{"formula": "Cs2RbKCd4P4", "sg": "No. 12", "case": "ε_biax = -2% in the (010) plane", "xc": "r2SCAN meta-GGA", "average volume per atom [Å^3/atom]": 30.0}
{"formula": "Ba3Ta2CrO9", "sg": "No. 164", "xc": "MACE-MPA-0 (machine-learned potential)", "average volume per atom [Å^3/atom]": 14.0}